hydroxylated α-cristobalite SiO₂(101) (4.9 OH/nm², single silanols), etch step (*O)3Si(CF3) + H2O(g) → (*O)3Si(OH) + CHF3(g) (H2O replacing CF3), periodic slab with a lateral area of 1.63 nm² | HSE06-D3(BJ)//r2SCAN+rVV10 with a ωB97M-V cluster correction (remark: not checked against measurements) | reactant adsorption energy (negative if bound): -0.54 eV | reaction energy ΔEr (free reactants → free products): -1.51 eV | energy of the adsorbed products relative to the separated reactants: -1.78 eV | E_des of the gaseous product: 0.28 eV